Computed values

1. SrYCuSTe2 in Cmcm: PET-OMat-S+D3(BJ) (machine-learned potential) volume 25.3 Å³/atom
2. W2Ta3N5 in Amm2, No. 38, neutral antisite Ta on the W sublattice (site 1 of 2), pure-element reservoirs, 50-atom supercell: r²SCAN+SOC (remark: doubtful: it includes the strain energy of another functional's geometry) defect formation energy -2.43 eV
3. HfNb3CN2 in C2, Mo substituting for Nb (site 3 of 3), 1 in 15: r2SCAN lattice constant a 6.300 Å, lattice constant b 8.776 Å, lattice constant c 4.441 Å, mean distance from the doped site to its 4 nearest neighbours 2.191 Å, change in volume per atom -0.501 %
4. Zn3CdSn4As6Sb2 in P1: B1WC computed band gap 0.42 eV
5. L12 TiPt3 in Pm-3m: HSE06 density of states within about 0.4 eV of the Fermi level 0.359 states/eV per atom
6. Ga2Ir2Ta2Zr in R-3m, No. 166, neutral antisite Ir on the Ta sublattice, pure-element reservoirs, 28-atom supercell: vdW-DF-C09 (remark: doubtful: it includes the strain energy of another functional's geometry) defect formation energy -0.14 eV
7. SnZnRhRu in F-43m, No. 216: r2SCAN lattice constant a 6.195 Å
8. AlCu11 in P-62m, No. 189, substitutional Au impurity at the Cu site (site 4 of 4), site fraction 1/33: OFR2 (remark: doubtful: it includes the strain energy of another functional's geometry) substitution energy -0.03 eV
9. Ga2NiBa in Cmcm, No. 63, (001) face, film 14.1 angstroms in thickness: TASK density of states within about 0.2 eV of the Fermi level 0.530 states/eV per atom
10. Sc3Si in Pnma, No. 62: PBEsol volume 21.1 Å³/atom
11. NbW2C3 in P-6m2, N substituting for C (next to 6 W), 1 in 12: PBEsol density of states within about 0.4 eV of the Fermi level 0.304 states/eV per atom
12. Li2PbF6 (lithium hexafluoroplumbate) in P-31m, No. 162: PBEsol elastic constant C33 98.38 GPa, elastic constant C44 43.19 GPa, Poisson's ratio (Hill average) 0.259, longitudinal speed of sound in a polycrystal 4.290 km/s, transverse speed of sound in a polycrystal 2.446 km/s, elastic Debye temperature 359.4 K
13. AlNb2 in I4/mcm, No. 140: HSEsol density of states within about 0.4 eV of the Fermi level 0.528 states/eV per atom
14. TaRu3Co2Al4 in Amm2: BEEF-vdW (remark: doubtful: it includes the strain energy of another functional's geometry) energy of formation -0.60 eV/atom
15. Ir3Ni in Pmmm, neutral Ni vacancy, 32-atom cell: r²SCAN+SOC density of states within about 0.4 eV of the Fermi level 1.090 states/eV per atom
16. K4In4As3P in P1: PBEsol (remark: doubtful: it relaxed to a cell whose proportions differ from the given one's by over 8%) volume 29.9 Å³/atom
17. PtGaSi in F-43m, Pb substituting for Si, 1 in 8: PBEsol substitution energy 1.28 eV
18. Zr2MoAu in P4/mmm, (110) surface, 7.2 Å film: r2SCAN work function 4.14 eV
19. SnLaSe in P4/nmm, No. 129, neutral antisite Sn on the La sublattice, pure-element reservoirs, 24-atom supercell: HSE06 (remark: doubtful: it includes the strain energy of another functional's geometry) defect formation energy 4.57 eV
20. In2Ni2Ca in I4/mmm, No. 139, neutral antisite Ca on the In sublattice, pure-element reservoirs, 25-atom supercell: PET-OMat-S (machine-learned potential) defect formation energy 0.33 eV
21. Ir4As4Te3Se in R3: r2SCAN energy of formation -0.53 eV/atom
22. Sn3GaCu4Sr2 in P-4m2, No. 115, neutral Sn vacancy defect (5-fold site), supercell size: 30 atoms: r2SCAN density of states within about 0.4 eV of the Fermi level 0.434 states/eV per atom
23. CsClF in I4/mmm, No. 139, (110) face, film 9.0 angstroms in thickness: HISS computed band gap 5.85 eV
24. Zr6N2O in Pnnm, No. 58: MACE-MPA-0 (machine-learned potential) energy of formation -1.44 eV/atom
25. Ga8Ni6Mg in R-3, No. 148, neutral antisite Mg on the Ga sublattice (6-fold site), pure-element reservoirs, 30-atom supercell: HSE06 (remark: doubtful: it includes the strain energy of another functional's geometry) defect formation energy 0.62 eV
26. Cu2Co4Nb5Ta in I4/mmm, No. 139: MACE-MPA-0 (machine-learned potential) transverse speed of sound in a polycrystal 2.177 km/s, elastic Debye temperature 299.6 K
27. BiRhCa in Pnma, No. 62, (100) face, film 7.3 angstroms in thickness: HSEsol (remark: doubtful: this k-mesh is coarse for a metal) work function 3.96 eV
28. La2AsTe in R-3m, No. 166, (10-10) face, film 11.4 angstroms in thickness: PBEsol density of states within about 0.2 eV of the Fermi level 0.537 states/eV per atom
29. CoCrP in Pnma, No. 62, substitutional Se impurity at the P site, site fraction 1/8: MACE-MPA-0 (machine-learned potential) substitution energy 2.22 eV
30. GaIn2Te2Se in C2, No. 5, substitutional I impurity at the Se site, site fraction 1/5: HSE06 substitution energy 0.19 eV
31. SrSe3 in P-421m, No. 113: PBEsol (remark: doubtful) hole mass (harmonic mean over directions) 0.924 m_e
32. Al2BP2As in P3m1, No. 156, substitutional Pb impurity at the Al site (site 4 of 4), site fraction 1/16: r2SCAN lattice constant a 3.729 Å, lattice constant c 18.59 Å, mean distance from the doped site to its 4 nearest neighbours 2.592 Å, change in volume per atom 1.530 %